DFT results

At the r2SCAN level, molybdenum atom replacing iridium at the Σ3 [1-10](112) symmetric tilt grain boundary in IrAl of CsCl type (lowest-energy site, one solute atom per 0.88 nm²) shows a shortest Mo-Al distance from the solute of 2.56 Å, a shortest Mo-Ir distance from the solute of 3.00 Å, a Bader charge of the Mo solute of -1.80 e, a Hirshfeld magnetic moment of the Mo solute of 0.00 μB and a Voronoi volume of the Mo solute of 14.2 Å³.